SrCaHg in Pnma, No. 62 by DFT-HSE06 → magnetic moment per atom 0.14 μB/atom
La2PdAs2 in P6_3/mmc, No. 194 by r2SCAN+rVV10 → magnetic moment per atom 0.00 μB/atom
AgMgF5 in C2/c by DFT-r2SCAN → magnetic moment per atom 0.00 μB/atom
Tl4OF2 in R-3m, No. 166 by r2SCAN+rVV10 → magnetic moment per atom 0.00 μB/atom
LuMgRh2 in Fm-3m by r2SCAN+rVV10 → magnetic moment per atom 0.00 μB/atom
Pb4ZrTi3O12 in I4mm by DFT-HSE06 → magnetic moment per atom 0.00 μB/atom
Ge2OF2 in C2/m by r2SCAN+rVV10 → magnetic moment per atom 0.00 μB/atom
Sr3NiO4 in Immm, No. 71 by r2SCAN+U+rVV10 → magnetic moment per atom 0.00 μB/atom
BeCN2 in Pc, No. 7 by DFT-r2SCAN → magnetic moment per atom 0.00 μB/atom
LiCuSbO4 in P2/m by DFT-r2SCAN (remark: the magnetic order is undecided) → magnetic moment per atom 0.14 μB/atom
YPdSi3 in I4mm, No. 107 by DFT-r2SCAN → magnetic moment per atom 0.00 μB/atom
RbB5C in Pm, No. 6 by DFT-r2SCAN → magnetic moment per atom 0.00 μB/atom
ScAl3O6 in P1, No. 1 by DFT-r2SCAN → magnetic moment per atom 0.00 μB/atom
TiAuAl in P-6m2, No. 187 by DFT-r2SCAN → magnetic moment per atom 0.00 μB/atom
YNi2RhPt2 in Cmmm, No. 65 by DFT-r2SCAN (remark: the magnetic order is undecided) → magnetic moment per atom 0.00 μB/atom
Ba2SrI6 in P-62m, No. 189 by r2SCAN+rVV10 → magnetic moment per atom 0.00 μB/atom
Na3Sn in Fm-3m, No. 225 by DFT-r2SCAN → magnetic moment per atom 0.00 μB/atom
KAgCrO4 in Cmcm, No. 63 by r2SCAN+rVV10 → magnetic moment per atom 0.00 μB/atom
Rb2PtTeSe in Imm2 by DFT-r2SCAN → magnetic moment per atom 0.00 μB/atom
Na16In2S7 in I4/mmm by r2SCAN+rVV10 → magnetic moment per atom 0.00 μB/atom
PdBeSi3 in P3m1 by DFT-r2SCAN → magnetic moment per atom 0.00 μB/atom
LiMg2TcN4 in Cmc2_1, No. 36 by DFT-r2SCAN → magnetic moment per atom 0.00 μB/atom
barium hexafluorohafnate (BaHfF6) in R-3, No. 148 by DFT-r2SCAN → magnetic moment per atom 0.00 μB/atom
Na5LaW4O16 in I4_1/a, No. 88 by DFT-r2SCAN → magnetic moment per atom 0.00 μB/atom